First-principles data

| crystal | case | method | remark | segregation energy at the most stable site, relative to a substitutional site in bulk Ir (negative = favorable segregation) [eV] |
|---|---|---|---|---|
| Sn located at the Σ5 (001) twist grain boundary of fcc Ir | Γ = 1/0.74 atoms/nm² | DFT (r2SCAN) | this method missed its lab check | -0.86 |